First-principles data

[HSE06] oxygen vacancy close to the Si(001)–SiO₂ interface in structural model 2, 5.2 Å from interface 1 in a-SiO₂, coordinated by 2 Si (remark: one site in one model; one charge is only metastable; this method missed its lab check): transition level above valence band of amorphous SiO2 (+1/0) = 2.13 eV, transition level below conduction band of amorphous SiO2 (+1/0) = 5.34 eV
[HSE06] interstitial C near the interface of SiO₂ on the polar faces of 4H-SiC, 1.0 Å into the amorphous SiO2 from interface 1, the Si face, (0001), of 4H-SiC against SiO2, bonded to 1 H + 1 O + 1 Si at charge +2, bonded to 1 O + 3 Si at charge -2 (remark: one site in one model; one charge is only metastable; the defect moves or rebonds away from this site; this method missed its lab check): transition level above valence band of amorphous SiO2 (0/-2) = 6.24 eV, transition level below conduction band of amorphous SiO2 (0/-2) = 1.23 eV